When the reaction [C3H4F3S]* + MoCl5 → Cl* + [C3H4F3S]MoCl4 at a full inhibitor layer of CF3C2H4SH (bound by CF3C2H4SH → C3H4SF3* + ½ H2; 6.1 per nm²) on bare W(110) (1.48 nm² cell) is calculated with optB88-vdW//r2SCAN+rVV10 (remark: not checked against measurements; the top may be a constrained point on the way into the layer), the transition-state energy (relative to the separated reactants) is 5.80 eV. When trimethylindium adsorbed on a full inhibitor layer of butanethiol (bound by BuSH + OH* → C4H9S* + H2O; 3.3 per nm²), less one molecule per cell, on amorphous HfO$_2$ surface bearing 6.7 OH groups per nm² (slab cell with a surface area of 1.19 nm²) is calculated with transition-state theory on rev-vdW-DF2//r2SCAN+rVV10 (remark: not checked against measurements; one patch of a glass that a learned potential made; with estimated vibrations), the Arrhenius activation energy of molecular desorption (250 °C) is 0.85 eV, the log10 of the rate constant of molecular desorption in s⁻¹ (150 °C) is 8.7, the log10 of the rate constant of molecular desorption in s⁻¹ (250 °C) is 10.7 and the log10 of the rate constant of molecular desorption in s⁻¹ (350 °C) is 12.0. We ran transition-state theory on optB88-vdW//r2SCAN+rVV10 on the reaction MoO2(acac)2 → MoO(acac)2* + O* (MoO2(acac)2 = bis(acetylacetonato)dioxomolybdenum) on clean Ru(0001) surface (A = 1.57 nm², P = 10 Pa) (remark: r2SCAN+rVV10 missed its lab check on sticking probabilities; a bond of the adsorbed molecule is much longer than in the gas; an unconfirmed saddle; with estimated vibrations) and found that its log10 of the rate constant of the reaction from the adsorbed state in s⁻¹ (250 °C) is 12.4. When the reaction [C4H10O3P]* + Ru(tmm)(CO)3 → [C4H10O3P]Ru(tmm)(CO)2* + CO (Ru(tmm)(CO)3 = tricarbonyl(trimethylenemethane)ruthenium) at a full inhibitor layer of butylphosphonic acid (bound by BuPO3H2 → PC4H10O3* + ½ H2; 5.4 per nm²) on bare Cu(111) (1.48 nm² cell, gas at 10 Pa) is calculated with transition-state theory on r2SCAN+rVV10 (remark: not checked against measurements; from a constrained structure, not a true saddle; with estimated vibrations), the log10 of the prefactor of the reaction from the adsorbed state in s⁻¹ (250 °C) is 12.6 and the log10 of the rate constant of the reaction from the adsorbed state in s⁻¹ (250 °C) is -42.4.